First-principles data

We ran ensemble Monte Carlo (on r2SCAN's valleys corrected by HSE06) on Ruddlesden-Popper Ba2SnO4 in I4/mmm (bands: hse06, direction: fastest, kelvin: 213, field: 300, length: 50) and found that its electron mobility along the field by Monte Carlo at 213 K is 180 cm²/(V s).